{"compound": "(011̄4)-oriented Ca₃La₃Bi₂Te₄ surface", "space_group": "P3̄m1", "method": "r²SCAN+rVV10", "work function [eV]": 3.05}